Computed values

unsupported (110) slab of rutile TiO2 (space group P42/mnm) containing 4 cation layers, 2×1 cell, with 2 H2O taken up on each face per 38 Å² cell by PBEsol on r2SCAN+rVV10 geometries (remark: not checked against measurements; these methods wrongly put other TiO2 phases below rutile) => energy relative to the bulk rutile (P42/mnm) phase and free H2O at 0 K -87.8 meV per cation